First-principles data

gaseous InMe(SH)⁺, singlet, cation of: methyl(sulfanyl)indium by ωB97X-D3(BJ) -> In-C distance 2.084 Å, In-S distance 2.286 Å, C-In-S angle 178 degrees
gas-phase reaction [Hf(SH)4]2 → 2 Hf(SH)4 by a collision-limit estimate on ωB97M-V//PBE0-D3(BJ) (remark: not checked against measurements) -> log10 of an upper bound on the high-pressure rate constant in s⁻¹ (200 °C) 5.2, log10 of an upper bound on the high-pressure rate constant in s⁻¹ (300 °C) 7.9, log10 of an upper bound on the high-pressure rate constant in s⁻¹ (400 °C) 9.8